| Crystal | Symmetry | Method | Remark | Result |
|---|---|---|---|---|
| MgCdTe2 | Pm | r2SCAN+rVV10 and r2SCAN | signs depend on the cell's orientation | piezoelectric coefficient e11 -0.02 C m⁻²; piezoelectric coefficient e12 0.05 C m⁻²; piezoelectric coefficient e13 0.05 C m⁻²; piezoelectric coefficient e15 -0.02 C m⁻²; piezoelectric coefficient e24 -0.04 C m⁻²; piezoelectric coefficient e26 0.02 C m⁻² |
| BaAl2Sb2O7 | R32 | r²SCAN | signs depend on the cell's orientation | piezoelectric coefficient e11 -0.26 C m⁻²; piezoelectric coefficient e14 -0.04 C m⁻² |
| ZrIrBi | F-43m | r²SCAN | signs depend on the cell's orientation | piezoelectric coefficient e14 -0.47 C m⁻² |
| half-Heusler LaPdBi | - | r2SCAN+rVV10 and r2SCAN | signs depend on the cell's orientation | piezoelectric coefficient e14 0.18 C m⁻² |